DFT results

## 3C-carborundum, Pt substitutional on Si, net spin 1 μB at charge +1 and 2 μB at charge 0
r²SCAN results
remark: the spin is unsure; the carrier changes its orbital on the way; from an extrapolated curve; such barriers missed their lab check, and real ones can be far lower
classical capture barrier from the configuration-coordinate curves (electron capture at charge +1): 0.25 eV
classical capture barrier from the configuration-coordinate curves (hole capture at charge 0): 0.49 eV

## pristine copper (111) substrate, As atom (bonded to 3 N, and to Cu of the surface) of intact adsorbed As(NMe2)3, coverage 1.14 per nm²
r²SCAN+rVV10 results
shortest bond length As-N: 1.83 Å
longest bond length As-N: 1.97 Å
bond length As-Cu (to the surface): 2.34 Å
height above the adsorbate-free surface's top heavy atom: 2.4 Å

## BSG (Si30B8O72, B:Si = 4:15), reaction Si-O + HCl → Si-Cl + H-O of one molecule with one Si-O bond, mean over 3 typical bonds
r²SCAN on r²SCAN+rVV10 geometries results
remark: barely checked against measurements; the glass is a bond-switching model; probably about 0.2 eV too low, to judge by coupled cluster on molecules
transition-state energy (relative to the free gas and the empty glass): 1.81 eV
activation barrier (from the molecule's lowest state beside the bond): 1.64 eV

## Bi_4 cluster on a 1T-PtSe2 monolayer, lowest form found, unreacted with the surface
GGA-PBEsol results
remark: the same calculation in r2SCAN+rVV10 missed its lab check
binding energy per atom against isolated adatoms (positive if bound): 1.65 eV
energy to detach one atom as an isolated adatom: 2.60 eV
binding energy per atom against free atoms (positive if bound): 2.53 eV
energy to split into adsorbed clusters of 2 and 2 atoms: 2.62 eV